{"compound": "bare Co(0001) surface", "system": "ordered monolayer of the thiol C2H6S (R-SH → RS* + ½ H2, R = ethyl), molecular coverage 4.76 nm⁻², 1 per periodic cell", "method": "BEEF-vdW on rev-vdW-DF2 geometries", "remark": "not checked against measurements; uncertain by about 0.2 μB", "change in spin moment of the ferromagnetic slab upon adsorption [μB per molecule]": -0.4}